Simulation summary

O segregated at the Σ5 (310)[001] symmetric tilt grain boundary in fcc Ir, solute coverage of one atom per 0.94 nm² by GGA-PBEsol (remark: only its sign in r2SCAN was checked against measurements) → Rice-Wang change in cleavage work per impurity atom (negative when embrittling), impurity left in place on cleavage -2.76 eV